DFT results

SrMnC2O6 (space group R-3m) | DFT-r2SCAN | total magnetic moment per atom: 0.0 Bohr magnetons per atom
Heusler MnPd2Sb (space group Fm-3m), +1.6% uniaxial deformation along [001], cell otherwise fixed | LDA (VWN) | total magnetic moment per atom: 1.1 Bohr magnetons per atom; vs measured: unstrained MnPd2Sb (L2_1 Heusler, Fm-3m): saturation moment per atom = 1.1 μB
Bi2RuFeO6 (space group R3), -1.6% axial strain in the [0001] direction | DFT-r2SCAN | total magnetic moment per atom: 0.6 Bohr magnetons per atom
Ba3Sr3Mn2N6 (space group P-6), +1.5% biaxial strain in the (0001) plane | DFT-PBEsol | total magnetic moment per atom: 0.1 Bohr magnetons per atom